| Formula | Symmetry | Theory | Result |
|---|---|---|---|
| BaCu4O3 | I-4 | r²SCAN | computed least direct gap 1.18 eV |
| Rb2TlInH4 | Amm2 | HSE | computed least direct gap 1.04 eV; computed band gap with spin-orbit coupling 1.06 eV; density 4.20 g/cm³; energy above competing phases 27 meV/atom |